Simulation summary

HSE06 run on RhSrF6 [Fm-3m] finished: calculated bandgap = 2.34 eV
r2SCAN+rVV10 run on Sn2BiRbCl8 [P-1] finished: average net Bader charge per Rb atom = 0.88 e, average net Bader charge per Bi atom = 1.78 e, average net Bader charge per Sn atom = 1.34 e, average net Bader charge per Cl atom = -0.67 e